Relaxed structures from a DFT study of a Ge dangling bond (backed by two Si and one Ge) near the interface of SiO2 on relaxed Si0.5Ge0.5(001)

They can include metastable forms and reference structures, such as a clean host or a free molecule. Learned potentials proposed many of the starting structures, and made any amorphous part.

A reaction's end (ClGe47H5O72Si89), relaxed in r2SCAN:
214
Lattice="11.1006 0 0 0 11.1006 0 0.0499 0.6202 30.3851" pbc="T T T"
O 10.422 5.553 0.168
O 10.935 0.35 0.369
O 3.512 10.941 0.433
Ge 6.594 1.219 0.538
H 2.321 8.621 0.508
O 5.43 9.267 0.483
Si 4.664 4.827 0.655
Si 6.594 6.3 0.742
Si 0.949 1.47 0.798
Ge 1.451 7.363 0.758
Si 9.86 10.306 0.845
Si 9.526 4.445 0.947
Si 5.867 8.317 1.743
Si 2.684 0.305 1.815
Ge 5.548 2.97 1.92
Si 2.821 5.757 1.911
Si 8.171 0.205 2.064
Ge 10.98 3.033 2.131
Ge 10.992 8.603 2.109
Si 8.153 5.631 2.339
Ge 4.221 7.196 3.245
Ge 4.083 1.584 3.296
Si 1.439 4.388 3.341
Si 6.963 9.757 3.342
Si 1.475 9.912 3.332
Ge 9.572 1.585 3.475
Ge 9.608 7.151 3.471
Si 6.88 4.166 3.564
Ge 11.105 0.147 4.734
Si 2.758 2.988 4.734
Si 2.822 8.54 4.708
Ge 5.497 11.19 4.662
Ge 5.48 5.688 4.763
Ge 11.102 5.714 4.756
Si 8.289 2.928 4.936
Si 8.298 8.538 4.854
Ge 1.397 1.58 6.13
Ge 1.434 7.134 6.114
Si 4.122 9.889 6.133
Ge 6.904 1.464 6.172
Si 4.086 4.337 6.161
Si 9.696 4.35 6.182
Ge 6.928 7.086 6.166
Si 9.702 9.895 6.169
Ge 5.524 2.959 7.525
Ge 11.104 2.981 7.547
Si 2.737 5.699 7.532
Si 8.314 5.697 7.546
Ge 0.018 8.531 7.538
Ge 5.528 8.536 7.531
Si 2.759 11.25 7.512
Si 8.318 11.219 7.552
Ge 9.682 1.55 8.917
Ge 4.112 1.554 8.922
Si 1.399 4.342 8.931
Si 6.961 4.315 8.915
Ge 4.114 7.109 8.906
Ge 9.677 7.111 8.921
Si 1.423 9.893 8.93
Si 6.954 9.875 8.926
Si 2.771 2.985 10.299
Si 8.336 2.964 10.297
Ge 5.536 5.69 10.283
Ge 11.076 5.678 10.311
Si 2.777 8.516 10.309
Si 8.301 8.521 10.295
Ge 5.558 11.256 10.31
Ge 11.11 11.252 10.32
Ge 1.433 1.594 11.714
Ge 6.985 1.583 11.71
Si 4.129 4.339 11.681
Si 9.678 4.307 11.704
Ge 1.414 7.077 11.684
Ge 6.943 7.106 11.685
Si 4.154 9.879 11.679
Si 9.664 9.877 11.657
Si 8.297 5.674 13.044
Ge 11.053 8.486 13.004
Si 2.831 11.265 13.048
Ge 11.119 3.005 13.13
Ge 5.582 3.05 13.074
Si 2.756 5.646 13.093
Ge 5.526 8.509 13.096
Si 8.352 11.245 13.071
Si 1.375 9.886 14.282
Ge 4.247 1.58 14.443
Ge 9.698 7.005 14.418
Si 7.014 9.847 14.426
Ge 9.693 1.577 14.485
Si 6.923 4.45 14.522
Ge 4.061 7.088 14.475
Si 1.444 4.319 14.582
Si 2.613 8.522 15.731
Si 8.312 3.04 15.809
Si 8.385 8.47 15.769
Ge 0.069 11.22 15.787
Ge 5.707 11.241 15.831
Si 2.817 2.868 15.914
Ge 0.043 5.747 15.97
Ge 5.504 5.843 15.97
Ge 3.736 10.252 16.872
Si 1.999 0.846 16.987
Si 10.184 9.41 16.969
Si 0.828 7.758 17.097
Si 7.141 1.563 17.164
Ge 9.804 4.171 17.329
Si 4.22 4.263 17.259
Si 6.947 7.333 17.253
H 10.79 3.1 17.813
O 8.383 0.94 18.079
O 7.627 6.235 18.235
O 6.366 8.506 18.262
H 3.914 9.866 18.333
Si 5.499 2.63 18.415
O 3.267 5.065 18.378
O 9.793 9.844 18.517
O 1.823 0.733 18.65
O 1.061 7.65 18.743
O 4.321 1.552 18.804
Si 8.792 5.482 19.06
Si 8.915 11.014 19.211
O 0.858 5.177 19.52
Si 2.894 1.539 19.564
O 2.22 2.989 19.642
Si 2.342 4.57 19.618
O 9.832 6.615 19.603
O 6.18 3.08 19.818
Si 0.333 6.681 19.818
Si 6.542 9.115 19.755
O 7.576 10.351 19.846
O 9.85 0.674 20.315
O 5.098 9.62 20.317
O 8.101 4.778 20.353
Si 6.664 4.214 20.847
O 5.526 5.364 20.846
O 7.07 7.958 20.774
O 3.196 1.008 21.044
O 2.94 5 21.048
O 3.872 7.41 21.064
O 0.691 7.127 21.323
Si 4.174 5.894 21.538
Si 4.32 8.886 21.545
Si 10.437 11.412 21.792
O 3.03 9.713 22.032
O 9.99 9.881 22.01
O 0.941 11.447 22.045
Si 2.537 11.251 22.233
O 6.814 3.502 22.276
Si 6.87 7.921 22.383
O 5.447 8.656 22.714
O 9.75 1.271 22.887
O 6.925 6.395 22.898
Si 0.567 6.869 22.909
O 4.23 5.775 23.15
O 8.041 8.661 23.161
O 11.059 5.417 23.264
Si 9.568 9.075 23.332
O 1.992 7.021 23.638
O 10.637 7.912 23.56
O 3.105 0.622 23.67
Si 6.509 3.099 23.805
O 5.117 2.309 23.945
Si 9.253 1.974 24.252
O 7.646 2.066 24.289
O 9.863 3.442 24.294
Si 3.253 6.304 24.334
Si 7.201 5.943 24.435
Si 10.152 4.985 24.532
O 8.79 5.838 24.637
O 9.556 9.965 24.646
Si 4.032 1.413 24.739
O 6.531 4.482 24.673
O 3.995 7.414 25.233
O 2.848 5.049 25.253
O 6.62 7.117 25.39
O 3.059 2.439 25.515
O 9.737 1.22 25.596
O 4.748 11.545 25.836
O 10.937 5.203 25.925
Si 10.118 10.784 25.877
O 0.628 10.623 25.996
Si 5.284 7.585 26.192
Si 3.187 3.851 26.272
O 5.295 9.132 26.691
O 4.645 4.005 26.952
Si 4.525 10.519 27.09
O 9.456 10.212 27.237
O 2.915 10.355 27.234
O 5.195 6.526 27.41
Si 1.427 10.92 27.378
O 2.162 3.867 27.497
Si 10.653 5.1 27.507
O 1.316 1.396 27.664
O 9.144 5.593 27.851
O 10.813 3.563 28.038
Si 5.263 5.035 28.028
O 6.795 4.576 28.245
Si 1.168 2.872 28.269
O 0.609 6.085 28.263
O 5.023 11.107 28.541
Si 10.161 9.705 28.599
O 0.632 10.159 28.575
O 10.187 8.111 28.783
Si 8.005 5.353 28.971
Cl 3.85 8.011 29.058
O 4.49 4.998 29.457
Si 0.148 7.079 29.462
O 7.402 6.729 29.634
H 7.4 2.342 29.704
O 1.551 2.824 29.832
H 3.223 8.855 29.83
O 9.324 10.336 29.823
O 8.616 4.415 30.16
Si 5.051 11.29 30.178

A reaction's end (ClGe47H5O72Si89), relaxed in r2SCAN:
214
Lattice="11.1006 0 0 0 11.1006 0 0.0499 0.6202 30.3851" pbc="T T T"
O 10.349 5.525 0.103
O 10.931 0.427 0.348
O 5.702 9.28 0.382
Ge 6.742 1.214 0.51
Ge 1.584 7.108 0.506
O 3.79 10.99 0.635
Si 4.686 4.775 0.726
Si 1.01 1.475 0.812
Si 6.606 6.285 0.758
Si 9.938 10.295 0.788
Si 9.497 4.419 0.932
Si 5.916 8.324 1.7
Si 2.785 0.355 1.87
Ge 5.665 2.936 1.92
Ge 0.148 8.6 1.915
Si 2.844 5.666 1.954
Si 8.254 0.155 2.065
Ge 11.005 3.035 2.121
Si 8.202 5.654 2.344
Ge 4.228 7.218 3.202
Ge 4.167 1.626 3.338
Ge 9.761 7.187 3.347
Si 7.002 9.742 3.331
Si 1.567 9.922 3.311
Si 1.456 4.353 3.383
Ge 9.617 1.57 3.468
Si 6.94 4.18 3.57
Ge 0.055 0.13 4.711
Ge 0.039 5.728 4.746
Ge 5.506 5.701 4.733
Si 2.869 8.541 4.711
Ge 5.554 11.184 4.67
Si 2.812 2.991 4.766
Si 8.401 8.528 4.783
Si 8.337 2.922 4.932
Ge 1.45 1.553 6.125
Ge 1.476 7.135 6.112
Ge 7.006 7.081 6.11
Si 4.175 9.883 6.134
Ge 6.951 1.464 6.175
Si 9.741 4.35 6.173
Si 4.131 4.358 6.169
Si 9.751 9.889 6.151
Ge 0.053 2.972 7.531
Ge 5.563 2.96 7.521
Si 2.777 5.707 7.539
Si 8.35 5.688 7.532
Ge 0.056 8.527 7.533
Ge 5.601 8.524 7.503
Si 2.806 11.235 7.518
Si 8.365 11.211 7.544
Ge 9.724 1.547 8.908
Ge 4.148 1.553 8.921
Si 1.438 4.336 8.927
Si 6.997 4.313 8.912
Ge 4.168 7.114 8.895
Ge 9.709 7.106 8.912
Si 1.459 9.886 8.931
Si 6.997 9.871 8.919
Si 2.802 2.98 10.301
Si 8.37 2.956 10.29
Ge 5.568 5.684 10.283
Ge 11.104 5.669 10.304
Si 2.817 8.51 10.304
Si 8.334 8.514 10.294
Ge 0.042 11.246 10.319
Ge 5.592 11.248 10.304
Ge 1.458 1.59 11.715
Ge 7.016 1.576 11.706
Si 4.157 4.335 11.683
Si 9.704 4.301 11.702
Ge 1.445 7.068 11.677
Ge 6.971 7.102 11.686
Si 4.182 9.877 11.677
Si 9.694 9.871 11.658
Si 8.319 5.664 13.046
Ge 11.079 8.474 13.005
Si 2.852 11.258 13.047
Ge 0.037 2.997 13.133
Ge 5.607 3.041 13.074
Si 2.777 5.638 13.096
Ge 5.547 8.502 13.096
Si 8.376 11.236 13.073
Si 1.396 9.878 14.285
Ge 4.261 1.577 14.439
Ge 9.716 6.994 14.424
Si 7.031 9.84 14.428
Ge 9.708 1.571 14.492
Si 6.942 4.442 14.527
Ge 4.077 7.084 14.478
Si 1.457 4.313 14.586
Si 2.627 8.513 15.741
Si 8.322 3.03 15.822
Si 8.388 8.453 15.775
Ge 0.082 11.207 15.79
Ge 5.712 11.233 15.824
Si 2.826 2.858 15.914
Ge 0.054 5.734 15.985
Ge 5.511 5.83 15.973
Ge 3.749 10.246 16.878
Si 2.009 0.836 16.992
Si 10.19 9.394 16.963
Si 0.838 7.75 17.11
Si 7.126 1.555 17.164
Si 4.215 4.258 17.264
Si 6.949 7.314 17.271
Ge 9.812 4.157 17.35
H 10.801 3.086 17.832
O 8.357 0.904 18.07
O 7.626 6.201 18.24
O 6.367 8.465 18.303
H 3.938 9.867 18.339
Si 5.491 2.63 18.425
O 3.262 5.067 18.38
O 9.78 9.816 18.508
O 1.827 0.726 18.654
O 4.322 1.556 18.85
O 1.057 7.658 18.761
Si 8.792 5.469 19.081
Si 8.899 10.983 19.199
O 0.857 5.191 19.541
Si 2.878 1.545 19.579
O 2.2 2.994 19.628
Si 2.338 4.575 19.623
O 9.824 6.618 19.605
O 6.186 3.111 19.81
Si 0.322 6.693 19.835
Si 6.532 9.086 19.792
O 7.573 10.317 19.86
O 9.845 0.657 20.281
O 5.086 9.606 20.338
O 8.097 4.794 20.391
O 7.04 7.944 20.844
Si 6.655 4.225 20.866
O 5.521 5.378 20.892
O 3.14 1.027 21.072
O 2.942 4.985 21.055
O 3.85 7.408 21.098
O 0.653 7.14 21.347
Si 4.156 5.893 21.573
Si 4.292 8.89 21.567
Si 10.393 11.381 21.766
O 2.997 9.718 22.033
O 9.911 9.855 21.968
O 0.889 11.406 22.06
Si 2.49 11.247 22.25
O 6.782 3.495 22.287
Si 6.816 7.924 22.452
O 9.686 1.247 22.839
O 5.4 8.683 22.757
Si 0.516 6.896 22.936
O 6.819 6.415 23.014
O 4.177 5.778 23.187
O 7.997 8.646 23.232
O 10.981 5.456 23.291
Si 9.52 9.098 23.33
O 10.61 7.961 23.591
O 3.046 0.616 23.694
O 1.943 7.038 23.661
Si 6.458 3.066 23.805
O 5.036 2.324 23.929
O 9.608 3.487 24.077
Si 9.151 1.966 24.176
O 7.541 1.957 24.255
Si 3.185 6.293 24.364
Si 10.025 4.963 24.495
Si 7.122 5.924 24.535
O 9.518 10.066 24.585
O 6.525 4.422 24.711
O 8.724 5.896 24.702
Si 3.992 1.405 24.75
O 2.725 5.012 25.222
O 3.913 7.364 25.321
O 9.716 1.31 25.546
O 3.039 2.415 25.57
O 6.499 7.004 25.574
Si 10.084 10.863 25.828
O 4.744 11.536 25.826
O 10.807 4.939 25.901
O 0.596 10.706 25.92
Si 3.096 3.857 26.278
Si 5.163 7.563 26.33
O 5.213 9.121 26.783
O 4.526 4.129 26.976
Si 4.492 10.546 27.106
O 9.404 10.247 27.168
O 2.884 10.373 27.196
Si 1.385 10.898 27.325
O 2.043 3.839 27.476
Si 10.53 4.964 27.483
O 4.983 6.641 27.644
O 1.244 1.341 27.74
O 9.027 5.479 27.817
O 10.737 3.484 28.142
Si 5.109 5.101 28.124
O 0.472 6.032 28.13
Si 1.119 2.832 28.31
O 6.642 4.622 28.311
O 0.58 10.012 28.414
Si 10.097 9.669 28.512
O 4.989 11.156 28.546
O 10.072 8.074 28.734
Si 7.918 5.333 28.985
Si 11.143 7.007 29.347
O 4.354 4.975 29.553
O 7.401 6.743 29.643
H 7.592 2.331 29.706
O 1.612 2.824 29.843
Cl 3.386 8.466 29.786
O 9.361 10.362 29.767
O 8.543 4.403 30.174
Si 5.2 11.306 30.177
H 2.211 10.576 30.266
H 1.491 10.734 30.28

A reaction's end (ClGe47H3O72Si89), relaxed in r2SCAN:
212
Lattice="11.1006 0 0 0 11.1006 0 0.0499 0.6202 30.3851" pbc="T T T"
O 10.301 5.562 0.094
O 10.987 0.373 0.321
O 5.628 9.312 0.425
Ge 6.669 1.213 0.513
Ge 1.562 7.141 0.521
O 3.609 10.948 0.496
Si 4.675 4.795 0.712
Si 6.599 6.302 0.746
Si 0.998 1.481 0.799
Si 9.945 10.298 0.798
Si 9.478 4.433 0.924
Si 5.9 8.332 1.708
Si 2.75 0.334 1.834
Ge 5.638 2.955 1.921
Si 2.836 5.686 1.943
Ge 0.124 8.603 1.933
Si 8.239 0.175 2.041
Ge 10.986 3.041 2.102
Si 8.182 5.659 2.34
Ge 4.227 7.215 3.207
Ge 4.152 1.601 3.307
Si 7.01 9.747 3.322
Si 1.557 9.919 3.31
Si 1.45 4.351 3.361
Ge 9.747 7.179 3.353
Ge 9.602 1.579 3.456
Si 6.926 4.183 3.569
Ge 0.044 0.136 4.7
Si 2.801 2.977 4.741
Ge 0.037 5.721 4.738
Ge 5.499 5.701 4.737
Si 2.867 8.543 4.707
Ge 5.552 11.183 4.656
Si 8.395 8.529 4.782
Si 8.329 2.928 4.928
Ge 1.44 1.556 6.116
Ge 1.471 7.134 6.103
Ge 6.998 7.085 6.109
Si 4.174 9.886 6.127
Si 9.746 9.892 6.145
Ge 6.944 1.465 6.166
Si 4.119 4.347 6.154
Si 9.736 4.351 6.168
Ge 0.047 2.974 7.527
Ge 5.556 2.96 7.514
Si 2.771 5.703 7.527
Si 8.347 5.692 7.528
Ge 0.053 8.529 7.526
Ge 5.594 8.528 7.501
Si 2.801 11.238 7.508
Si 8.359 11.214 7.537
Ge 9.719 1.548 8.903
Ge 4.143 1.555 8.914
Si 1.433 4.338 8.921
Si 6.993 4.315 8.905
Ge 4.163 7.111 8.886
Ge 9.706 7.11 8.906
Si 1.457 9.887 8.923
Si 6.994 9.874 8.914
Si 2.8 2.983 10.294
Si 8.366 2.959 10.285
Ge 5.566 5.687 10.276
Ge 11.102 5.673 10.299
Si 2.815 8.511 10.296
Si 8.332 8.518 10.288
Ge 0.04 11.248 10.312
Ge 5.589 11.252 10.299
Ge 1.456 1.593 11.709
Ge 7.013 1.58 11.702
Si 4.156 4.338 11.677
Si 9.702 4.304 11.696
Ge 1.442 7.072 11.672
Ge 6.969 7.105 11.68
Si 4.181 9.878 11.671
Si 9.692 9.874 11.653
Si 8.319 5.668 13.04
Ge 11.079 8.479 13.001
Si 2.852 11.261 13.041
Ge 0.037 3.002 13.126
Ge 5.607 3.046 13.07
Si 2.777 5.643 13.09
Ge 5.546 8.506 13.091
Si 8.375 11.24 13.068
Si 1.397 9.882 14.279
Ge 4.262 1.58 14.435
Ge 9.715 6.999 14.419
Si 7.031 9.844 14.425
Ge 9.709 1.575 14.486
Si 6.943 4.448 14.522
Ge 4.078 7.088 14.473
Si 1.458 4.317 14.579
Si 2.629 8.518 15.736
Si 8.325 3.036 15.815
Si 8.389 8.458 15.773
Ge 0.085 11.213 15.784
Ge 5.715 11.239 15.823
Si 2.829 2.864 15.909
Ge 0.057 5.74 15.978
Ge 5.515 5.838 15.97
Ge 3.751 10.251 16.875
Si 2.012 0.843 16.987
Si 10.193 9.4 16.959
Si 0.841 7.755 17.103
Si 7.133 1.562 17.162
Ge 9.818 4.162 17.342
Si 4.22 4.264 17.259
Si 6.953 7.32 17.272
H 10.808 3.091 17.822
O 8.368 0.917 18.067
O 7.63 6.202 18.235
O 6.377 8.468 18.311
H 3.94 9.87 18.336
Si 5.496 2.637 18.422
O 3.268 5.075 18.375
O 9.787 9.825 18.504
O 1.829 0.738 18.648
O 4.326 1.56 18.84
O 1.062 7.663 18.753
Si 8.8 5.471 19.074
Si 8.908 10.994 19.196
O 0.865 5.198 19.54
Si 2.884 1.553 19.573
O 2.211 3.004 19.628
Si 2.348 4.585 19.621
O 9.83 6.622 19.597
O 6.185 3.116 19.81
Si 0.328 6.699 19.83
Si 6.545 9.097 19.797
O 7.581 10.332 19.855
O 9.855 0.663 20.282
O 5.099 9.618 20.341
O 8.108 4.792 20.382
Si 6.667 4.227 20.864
O 5.538 5.385 20.897
O 7.061 7.966 20.857
O 3.149 1.032 21.064
O 2.956 4.999 21.051
O 3.868 7.419 21.093
O 0.656 7.152 21.34
Si 4.171 5.904 21.57
Si 4.304 8.901 21.568
Si 10.401 11.391 21.768
O 3.008 9.728 22.035
O 9.908 9.872 21.986
O 0.899 11.409 22.054
Si 2.499 11.257 22.246
O 6.805 3.495 22.284
Si 6.829 7.945 22.464
O 9.705 1.264 22.841
O 5.408 8.696 22.762
Si 0.525 6.911 22.929
O 6.836 6.432 23.017
O 4.189 5.794 23.184
O 11 5.467 23.29
O 7.998 8.674 23.259
Si 9.527 9.112 23.35
O 1.956 7.064 23.647
O 10.611 7.965 23.586
O 3.051 0.637 23.688
Si 6.48 3.069 23.803
O 5.059 2.327 23.922
O 9.631 3.501 24.089
Si 9.178 1.979 24.183
O 7.567 1.966 24.264
Si 3.192 6.315 24.355
Si 10.044 4.98 24.498
Si 7.137 5.932 24.534
O 9.554 10.066 24.617
Si 4 1.424 24.743
O 6.544 4.428 24.703
O 8.739 5.908 24.701
O 2.719 5.036 25.207
O 3.924 7.378 25.317
O 9.758 1.321 25.546
O 3.054 2.446 25.554
O 6.508 7.002 25.579
O 4.742 11.552 25.821
O 10.826 4.972 25.904
Si 10.119 10.877 25.853
O 0.623 10.696 25.978
Si 3.106 3.887 26.264
Si 5.174 7.577 26.325
O 5.237 9.137 26.762
O 4.54 4.168 26.949
Si 4.505 10.553 27.094
O 9.447 10.293 27.208
O 2.903 10.361 27.204
Si 1.421 10.921 27.375
O 2.068 3.878 27.478
Si 10.544 4.972 27.485
O 1.327 1.383 27.723
O 4.984 6.673 27.651
O 9.041 5.487 27.818
O 10.755 3.482 28.119
Si 5.113 5.127 28.113
O 0.489 6.019 28.159
Si 1.148 2.86 28.304
O 6.646 4.646 28.294
Si 10.143 9.709 28.546
O 0.62 10.122 28.536
O 5.009 11.159 28.53
O 10.142 8.106 28.688
Si 7.923 5.345 28.978
Si 0.051 7.015 29.354
O 4.354 4.985 29.539
O 7.408 6.756 29.638
H 7.482 2.332 29.684
O 1.607 2.857 29.847
Cl 3.292 8.604 29.795
O 9.348 10.334 29.8
O 8.532 4.401 30.167
Si 5.108 11.306 30.168

A reaction's end (ClGe47H5O72Si89), relaxed in HSE06:
214
Lattice="11.1006 0 0 0 11.1006 0 0.0499 0.6202 30.3851" pbc="T T T"
O 10.391 5.582 0.251
O 10.981 0.416 0.379
Ge 1.684 7.313 0.54
O 5.359 9.196 0.479
O 3.54 10.984 0.488
Ge 6.65 1.167 0.573
Si 4.685 4.806 0.775
Si 6.607 6.308 0.816
Si 9.955 10.318 0.831
Si 0.974 1.529 0.881
Si 9.497 4.461 1.008
Si 5.853 8.315 1.771
Si 2.721 0.346 1.866
Ge 5.633 2.942 1.961
Si 2.85 5.753 1.955
Ge 0.113 8.592 1.962
Si 8.248 0.172 2.088
Ge 10.967 3.059 2.204
Si 8.176 5.669 2.41
Ge 4.136 1.605 3.341
Ge 4.236 7.199 3.289
Si 6.996 9.752 3.345
Si 1.541 9.917 3.34
Si 1.463 4.398 3.382
Ge 9.739 7.202 3.397
Ge 9.59 1.576 3.525
Si 6.924 4.171 3.612
Ge 0.046 0.133 4.744
Si 2.863 8.555 4.744
Ge 5.546 11.192 4.684
Si 2.797 3.003 4.764
Ge 0.038 5.741 4.771
Ge 5.507 5.689 4.792
Si 8.38 8.539 4.817
Si 8.322 2.93 4.983
Ge 1.442 1.571 6.142
Ge 1.472 7.145 6.142
Ge 6.936 1.464 6.208
Si 4.118 4.345 6.196
Si 9.74 4.362 6.2
Ge 7.003 7.085 6.15
Si 4.173 9.895 6.159
Si 9.738 9.896 6.181
Ge 5.594 8.533 7.53
Si 2.804 11.25 7.535
Ge 0.05 2.982 7.556
Ge 5.554 2.961 7.553
Si 2.773 5.707 7.56
Si 8.356 5.695 7.563
Ge 0.05 8.536 7.56
Si 8.36 11.217 7.572
Ge 9.724 1.554 8.93
Si 7 4.317 8.933
Ge 4.166 7.115 8.915
Ge 9.713 7.112 8.942
Si 1.462 9.895 8.948
Si 6.999 9.874 8.944
Ge 4.146 1.555 8.951
Si 1.44 4.341 8.951
Si 2.805 2.987 10.323
Si 8.374 2.963 10.311
Ge 5.574 5.691 10.3
Ge 11.114 5.676 10.328
Si 2.819 8.517 10.321
Si 8.338 8.52 10.316
Ge 0.049 11.253 10.338
Ge 5.598 11.251 10.327
Ge 1.468 1.593 11.736
Ge 7.025 1.578 11.726
Si 4.166 4.34 11.698
Si 9.713 4.306 11.717
Ge 1.454 7.075 11.701
Ge 6.978 7.106 11.706
Si 4.19 9.876 11.694
Si 9.702 9.875 11.674
Ge 11.087 8.483 13.026
Ge 0.048 3.004 13.146
Ge 5.619 3.048 13.088
Si 2.793 5.643 13.111
Si 8.334 5.67 13.056
Ge 5.556 8.507 13.118
Si 8.388 11.235 13.088
Si 2.867 11.258 13.061
Si 1.415 9.883 14.3
Ge 9.721 7.003 14.443
Si 7.048 9.841 14.448
Ge 4.28 1.572 14.451
Ge 9.724 1.569 14.499
Si 6.964 4.448 14.531
Ge 4.092 7.086 14.5
Si 1.474 4.319 14.592
Si 8.341 3.03 15.819
Si 2.64 8.519 15.755
Si 8.401 8.46 15.806
Ge 0.108 11.217 15.797
Ge 5.737 11.241 15.844
Si 2.845 2.858 15.909
Ge 0.069 5.739 15.984
Ge 5.549 5.836 15.981
Ge 3.769 10.251 16.893
Si 2.036 0.848 17.001
Si 10.213 9.41 16.975
Si 0.847 7.753 17.112
Si 7.164 1.566 17.182
Si 4.254 4.244 17.237
Ge 9.849 4.137 17.334
Si 6.98 7.308 17.314
H 10.839 3.06 17.801
O 8.398 0.941 18.097
O 7.667 6.168 18.238
O 3.313 5.083 18.333
Si 5.51 2.622 18.427
O 6.418 8.431 18.383
H 3.961 9.857 18.353
O 9.819 9.853 18.516
O 1.853 0.761 18.662
O 4.363 1.518 18.83
O 1.063 7.638 18.76
Si 8.824 5.42 19.074
Si 8.94 11.012 19.218
O 0.906 5.151 19.471
Si 2.932 1.548 19.578
O 2.317 3.018 19.637
Si 2.408 4.596 19.584
O 9.856 6.558 19.611
O 6.141 3.125 19.831
Si 0.354 6.633 19.811
Si 6.587 9.106 19.846
O 7.612 10.347 19.862
O 9.874 0.669 20.322
O 8.128 4.729 20.372
O 5.141 9.635 20.376
Si 6.671 4.223 20.868
O 5.598 5.429 20.901
O 7.123 8.03 20.948
O 3.005 5.071 20.992
O 3.182 1.042 21.076
O 3.95 7.461 21.196
O 0.707 7.013 21.328
Si 4.226 5.921 21.578
Si 4.366 8.954 21.633
Si 10.432 11.395 21.802
O 9.987 9.861 22.005
O 3.057 9.768 22.088
O 0.93 11.447 22.078
O 6.77 3.512 22.299
Si 2.529 11.293 22.271
Si 6.887 8.039 22.552
O 5.477 8.812 22.826
O 9.714 1.231 22.893
Si 0.582 6.798 22.916
O 6.856 6.529 23.106
O 4.224 5.697 23.177
O 8.065 8.764 23.349
O 11.088 5.371 23.371
Si 9.631 9.081 23.362
O 10.622 7.846 23.49
O 2.03 7 23.591
O 3.057 0.683 23.717
Si 6.473 3.099 23.824
O 5.065 2.346 24.001
Si 9.171 1.947 24.228
O 9.712 3.44 24.211
O 7.565 1.997 24.253
Si 3.256 6.267 24.345
Si 10.101 4.936 24.576
Si 7.186 5.95 24.585
O 6.56 4.457 24.717
O 8.787 5.863 24.705
O 9.872 9.966 24.65
Si 3.996 1.441 24.801
O 4.048 7.349 25.24
O 2.782 5.036 25.257
H 1.52 8.76 25.539
O 9.635 1.227 25.596
O 3.057 2.456 25.627
O 6.596 6.991 25.684
Si 10.181 10.852 25.92
O 4.696 11.535 25.877
O 10.837 4.981 26.003
O 0.684 10.911 26.123
Si 3.131 3.896 26.334
Si 5.215 7.564 26.34
Cl 1.151 7.852 26.361
O 5.229 9.125 26.78
O 4.565 4.153 27.026
O 9.505 10.19 27.231
Si 4.507 10.535 27.155
O 2.916 10.329 27.358
O 2.093 3.922 27.547
Si 1.469 10.988 27.538
Si 10.55 4.959 27.582
O 4.952 6.676 27.666
O 9.048 5.479 27.891
O 1.511 1.425 27.954
O 10.783 3.452 28.164
Si 5.119 5.144 28.17
O 0.48 5.973 28.318
Si 1.2 2.919 28.419
O 6.651 4.679 28.373
Si 10.168 9.695 28.62
O 0.62 10.181 28.648
O 5.038 11.125 28.586
O 10.188 8.107 28.848
Si 7.935 5.365 29.053
Si 0.122 7.027 29.495
O 4.358 5.034 29.593
H 7.418 2.294 29.714
O 7.425 6.775 29.712
O 9.345 10.377 29.827
O 1.582 2.991 29.978
O 8.564 4.432 30.236
Si 5.054 11.265 30.228
H 2.768 8.91 30.371
